Task: estimate the BEEF-vdW result for TiSn2NbTe8 in P3m1.
Answer: density of states within about 0.4 eV of the Fermi level 0.654 states/eV per atom

Q: What does TM give for trigonal Bi1 Br6 Cd1 Cs1 in No. 149?
A: The formation energy is -1.22 eV/atom.

Task: estimate the BLYP+D3 result for tetragonal Cs2 Ge1 Mg1 S4 in No. 121.
Answer: lowest optical phonon at the zone centre (negative if imaginary) 28.31 cm⁻¹

Task: estimate the DFT (r2SCAN) result for monoclinic Br2 Ca2 Hg1 O2 in No. 12.
Answer: hole mass (harmonic mean over directions) 1.149 m_e

Q: What does optB88-vdW give for orthorhombic Au5 Fe1 Mn1 Pt1 in No. 25?
A: The density of states within about 0.2 eV of the Fermi level is 0.664 states/eV per atom, the spin polarisation near the Fermi level is -56.28 % and the largest spin moment on one atom is 3.757 μB.

When CdBr2 (R-3m) is measured, the band gap is 4.5 eV.
Task: estimate the hybrid DFT (HSE06) result for tetragonal cadmium bromide in No. 122.
Answer: theoretical smallest direct gap 3.860 eV

Q: What does hybrid DFT (HSE06) give for LuHgSn2 in P4/nmm (on the lattice of LuGaSn2)?
A: The theoretical band gap is 0.00 eV.

Q: What does DFT-PBEsol give for orthorhombic ordered Sn₀.₄Ge₀.₃Si₀.₃ in No. 44 (-4.5% biaxial strain in the (001) plane, other dimensions held)?
A: The density of states within about 0.2 eV of the Fermi level is 0.104 states/eV per atom, the energy relative to the unstrained cell is 52.19 meV/atom and the mean in-plane stress, positive in tension is -7.624 GPa.

Task: estimate the SevenNet-l3i5 (machine-learned potential) result for tetragonal Co1 Ge3 Lu1 in No. 107 (remark: without LO-TO splitting).
Answer: highest zone-center phonon frequency 321 cm-1

Q: What does WC give for trigonal Al4 Fe3 Mn2 in No. 164?
A: The net magnetic moment is 0.71 μB/atom.

Task: estimate the hybrid DFT (HSE06) result for trigonal C4 Nb1 Si1 Zr2 in No. 156 (remark: doubtful: it includes the strain energy of another functional's geometry).
Answer: formation energy -0.08 eV/atom

Q: What does PET-OMat-S (machine-learned potential) give for trigonal Hg1 S6 Se2 Zn7 in No. 156?
A: The bulk modulus is 62 GPa.

Q: What does LAK give for tetragonal N2 Sr1 Zr1 in No. 122 (at 4.5 GPa)?
A: The mean electron effective mass is 0.70 m_e.

Task: estimate the DFT-PBEsol result for CdHg4SeTe4 in Imm2 (-1% biaxial strain in the (001) plane).
Answer: energy relative to the unstrained cell 0.829 meV/atom and mean in-plane stress, positive in tension -0.403 GPa

Q: What does DFT (LDA) give for rhombohedral Fe6 Ge4 Zr1 in No. 166 (spins 120° order)?
A: The density of states within about 0.4 eV of the Fermi level is 1.336 states/eV per atom, the largest spin moment on one atom is 1.235 μB and the energy relative to the parallel start is 129.9 meV per Fe atom.

Q: What does DFT (LDA) give for orthorhombic Ag1 Hg3 in No. 25?
A: The theoretical band gap is 0.00 eV.

Q: What does TM give for W2AlC in P63/mmc?
A: The density of states within about 0.2 eV of the Fermi level is 0.643 states/eV per atom.

Task: estimate the PBE0-1/3 result for orthorhombic As2 Ga3 In1 P2 in No. 25.
Answer: theoretical band gap 2.59 eV

Task: estimate the rev-vdW-DF2 result for rhombohedral Cu3 S3 Ta1 Te1 in No. 160.
Answer: theoretical smallest direct gap 2.158 eV

Task: estimate the DFT (LDA) result for rhombohedral Cl1 Cs1 F6 in No. 166.
Answer: volume 15.8 Å³/atom

Task: estimate the DFT (r2SCAN) result for hexagonal Fe2 Pt7 in No. 189.
Answer: volume 14.9 Å³/atom

Task: estimate the hybrid DFT (HSE06) result for monoclinic Ba2 Cu3 Fe1 Ga10 in No. 8 (at 7.5 GPa).
Answer: density of states within about 0.4 eV of the Fermi level 0.246 states/eV per atom

Q: What does DFT (r2SCAN) give for cubic Ag4 Bi1 Sb1 in No. 216?
A: The density is 9.936 g/cm³, the mean distance to the nearest neighbour is 2.986 Å, the lattice constant a is 7.987 Å and the mean distance from the Sb site to its 16 nearest neighbours is 3.348 Å.

Task: estimate the SevenNet-0 (machine-learned potential) result for orthorhombic Au1 O2 Sr1 in No. 65.
Answer: shear modulus (Hill average) 29.08 GPa, Young's modulus (Hill average) 78.66 GPa, Poisson's ratio (Hill average) 0.353, longitudinal speed of sound in a polycrystal 3.979 km/s, transverse speed of sound in a polycrystal 1.898 km/s and elastic Debye temperature 250.7 K